Simulation summary

Task: estimate the Meep, on r2SCAN result for ZrGe2 (space group Cmcm, #63) (gap: HSE06).
Answer: mask's best-focus shift between two pitches 11.1 nm and photomask dense-line image contrast 91.2 %

Q: What does Meep, on r2SCAN give for Pt3Sc2Si2 (space group Pbam, #55) (gap: HSE06)?
A: The mask's best-focus shift between two pitches is 7.0 nm and the photomask dense-line image contrast is 95.4 %.

Task: estimate the Meep, on r2SCAN result for In3RuY4 (space group P4/mmm, #123) (gap: HSE06).
Answer: mask's best-focus shift between two pitches 13.7 nm and photomask dense-line image contrast 92.3 %

Q: What does Meep, on r2SCAN give for InAg6Mg2 (space group P4_2/mnm, #136) (gap: HSE06)?
A: The mask's best-focus shift between two pitches is 15.8 nm and the photomask dense-line image contrast is 95.4 %.

Task: estimate the an index that was given by hand result for Sc5O (space group C2/c) (gap: HSE06) (remark: with an index that was given by hand).
Answer: mask's best-focus shift between two pitches 12.7 nm, thickness giving an optical density (OD) of 3 at a wavelength of 193 nm 60 nm, photomask dense-line image contrast 99.2 %, refractive index n of the film at 193 nm 3.30 and 193 nm k value of the film 1.66

Task: estimate the an index that was given by hand result for TaNb2In (space group Cmmm) (gap: HSE06) (remark: with an index that was given by hand).
Answer: mask's best-focus shift between two pitches 11.4 nm, thickness giving an optical density (OD) of 3 at a wavelength of 193 nm 32 nm, photomask dense-line image contrast 97.0 %, refractive index n of the film at 193 nm 5.20 and 193 nm k value of the film 2.85

Task: estimate the Meep, on r2SCAN result for IrBa3 (space group Pnma, #62) (gap: HSE06).
Answer: mask's best-focus shift between two pitches 17.1 nm and photomask dense-line image contrast 95.9 %

Q: What does an index that was given by hand give for Ni2ZnSi2 (space group P-3m1) (gap: HSE06) (remark: with an index that was given by hand)?
A: The mask's best-focus shift between two pitches is 10.6 nm, the thickness giving an optical density (OD) of 3 at a wavelength of 193 nm is 36 nm, the photomask dense-line image contrast is 97.7 %, the refractive index n of the film at 193 nm is 4.50 and the 193 nm k value of the film is 2.61.

Task: estimate the an index that was given by hand result for BiZrMg (space group P4/nmm, #129) (gap: HSE06) (remark: with an index that was given by hand).
Answer: mask's best-focus shift between two pitches 13.0 nm, thickness giving an optical density (OD) of 3 at a wavelength of 193 nm 60 nm, photomask dense-line image contrast 93.4 %, refractive index n of the film at 193 nm 1.05 and 193 nm k value of the film 1.89

Q: What does Meep, on r2SCAN give for Al3Ir (space group P6_3/mmc, #194) (gap: HSE06)?
A: The mask's best-focus shift between two pitches is 5.3 nm and the photomask dense-line image contrast is 94.0 %.

Q: What does Meep, on r2SCAN give for Pt2Nb (space group Immm, #71) (gap: HSE06)?
A: The mask's best-focus shift between two pitches is 9.4 nm and the photomask dense-line image contrast is 93.0 %.

Task: estimate the an index that was given by hand result for Sn2InCo3 (space group P6/mmm, #191) (gap: HSE06) (remark: with an index that was given by hand).
Answer: mask's best-focus shift between two pitches 16.6 nm, thickness giving an optical density (OD) of 3 at a wavelength of 193 nm 44 nm, photomask dense-line image contrast 91.7 %, refractive index n of the film at 193 nm 0.60 and 193 nm k value of the film 2.58

Q: What does an index that was given by hand give for La2Ni3Ga (space group P63/mmc) (gap: HSE06) (remark: with an index that was given by hand)?
A: The mask's best-focus shift between two pitches is 12.1 nm, the thickness giving an optical density (OD) of 3 at a wavelength of 193 nm is 80 nm, the photomask dense-line image contrast is 95.3 %, the refractive index n of the film at 193 nm is 1.10 and the 193 nm k value of the film is 1.40.

Task: estimate the Meep, on r2SCAN result for GaPd5P (space group P4/mmm, #123) (gap: HSE06).
Answer: mask's best-focus shift between two pitches 6.0 nm and photomask dense-line image contrast 97.8 %

Q: What does an index that was given by hand give for BiSnGa (space group I4mm, #107) (gap: HSE06) (remark: with an index that was given by hand)?
A: The mask's best-focus shift between two pitches is 13.5 nm, the thickness giving an optical density (OD) of 3 at a wavelength of 193 nm is 59 nm, the photomask dense-line image contrast is 92.9 %, the refractive index n of the film at 193 nm is 1.00 and the 193 nm k value of the film is 1.93.

Task: estimate the an index that was given by hand result for PdSc2O4 (space group I4/mmm) (gap: HSE06) (remark: with an index that was given by hand).
Answer: mask's best-focus shift between two pitches 17.4 nm, thickness giving an optical density (OD) of 3 at a wavelength of 193 nm 70 nm, photomask dense-line image contrast 99.8 %, refractive index n of the film at 193 nm 5.90 and 193 nm k value of the film 1.28

Task: estimate the an index that was given by hand result for AgAsSe (space group Pnma, #62) (gap: HSE06) (remark: with an index that was given by hand).
Answer: mask's best-focus shift between two pitches 11.5 nm, thickness giving an optical density (OD) of 3 at a wavelength of 193 nm 72 nm, photomask dense-line image contrast 94.8 %, refractive index n of the film at 193 nm 1.15 and 193 nm k value of the film 1.55

Q: What does Meep, on r2SCAN give for ZnSc6Te2 (space group P-62m, #189) (gap: HSE06)?
A: The mask's best-focus shift between two pitches is 6.8 nm and the photomask dense-line image contrast is 96.0 %.

Q: What does Meep, on PBEsol give for Y6As5 (space group C2/m, #12) (gap: HSE06)?
A: The mask's best-focus shift between two pitches is 7.7 nm and the photomask dense-line image contrast is 93.9 %.

Q: What does an index that was given by hand give for FeHf2Si2 (space group C2/m, #12) (gap: HSE06) (remark: with an index that was given by hand)?
A: The mask's best-focus shift between two pitches is 14.1 nm, the thickness giving an optical density (OD) of 3 at a wavelength of 193 nm is 54 nm, the photomask dense-line image contrast is 92.6 %, the refractive index n of the film at 193 nm is 0.95 and the 193 nm k value of the film is 2.10.

Q: What does Meep, on r2SCAN give for Y2CH (space group R-3m) (gap: HSE06)?
A: The mask's best-focus shift between two pitches is 6.0 nm and the photomask dense-line image contrast is 99.0 %.

Q: What does an index that was given by hand give for MnRh4In3 (space group P4/mmm) (gap: HSE06) (remark: with an index that was given by hand)?
A: The mask's best-focus shift between two pitches is 14.2 nm, the thickness giving an optical density (OD) of 3 at a wavelength of 193 nm is 75 nm, the photomask dense-line image contrast is 94.2 %, the refractive index n of the film at 193 nm is 0.96 and the 193 nm k value of the film is 1.51.

Q: What does Meep, on PBEsol give for TiInN2 (space group R-3m, #166) (gap: HSE06)?
A: The mask's best-focus shift between two pitches is 5.8 nm and the photomask dense-line image contrast is 94.4 %.

Task: estimate the Meep, on r2SCAN result for VNiTe2 (space group Pmna, #53) (gap: HSE06).
Answer: mask's best-focus shift between two pitches 6.1 nm and photomask dense-line image contrast 97.8 %

Q: What does Meep, on PBEsol give for TaZrN (space group P4/nmm, #129) (gap: HSE06)?
A: The mask's best-focus shift between two pitches is 5.6 nm and the photomask dense-line image contrast is 95.6 %.

Q: What does an index that was given by hand give for Ni4Ca3Si4 (space group I-43m, #217) (gap: HSE06) (remark: with an index that was given by hand)?
A: The mask's best-focus shift between two pitches is 8.8 nm, the thickness giving an optical density (OD) of 3 at a wavelength of 193 nm is 54 nm, the photomask dense-line image contrast is 93.9 %, the refractive index n of the film at 193 nm is 1.46 and the 193 nm k value of the film is 2.01.

Task: estimate the Meep, on PBEsol result for Pr5Os2Ag (space group I4/mcm) (gap: HSE06).
Answer: mask's best-focus shift between two pitches 13.1 nm and photomask dense-line image contrast 92.6 %

Q: What does Meep, on PBEsol give for Ti3ZrN4 (space group Cmmm, #65) (gap: HSE06)?
A: The mask's best-focus shift between two pitches is 5.5 nm and the photomask dense-line image contrast is 98.1 %.

Task: estimate the Meep, on r2SCAN result for inverse Heusler CoFe2Si (gap: HSE06).
Answer: mask's best-focus shift between two pitches 6.2 nm and photomask dense-line image contrast 98.4 %

Q: What does an index that was given by hand give for Tc2ULa2 (space group P4/mbm, #127) (gap: HSE06) (remark: with an index that was given by hand)?
A: The mask's best-focus shift between two pitches is 13.0 nm, the thickness giving an optical density (OD) of 3 at a wavelength of 193 nm is 88 nm, the photomask dense-line image contrast is 95.6 %, the refractive index n of the film at 193 nm is 1.04 and the 193 nm k value of the film is 1.27.

Q: What does Meep, on r2SCAN+rVV10 give for Hf3ZnO (space group Cmcm) (gap: HSE06)?
A: The mask's best-focus shift between two pitches is 6.2 nm and the photomask dense-line image contrast is 96.8 %.

Task: estimate the Meep, on r2SCAN result for CoCuSr2N2 (space group P4_2/mnm, #136) (gap: HSE06).
Answer: mask's best-focus shift between two pitches 6.7 nm and photomask dense-line image contrast 99.4 %